DFT results

Zr2AuGe2 [No. 127], Hf incorporated on the Zr sublattice, 1 in 12
functional: optB88-vdW
DOS near EF (about ±0.4 eV): 0.421 states/eV per atom

chalcopyrite CuGaSe2 [I-42d], Mo substituting for Ga, 12.5% Mo
functional: DFT-r2SCAN
lattice parameter a: 5.605 Å
cell length c: 11.16 Å
doped-site bond distance d_avg, averaged over the 4 nearest neighbours: 2.447 Å
change in cell volume per atom: 0.359 %

TaSn2S6 [C2/m]
functional: r2SCAN+D3(BJ)
ΔHf: -0.8 eV per atom

TaRhCuNi3 [No. 160]
functional: MACE-MPA-0 (machine-learned potential)
ΔHf: -0.2 eV per atom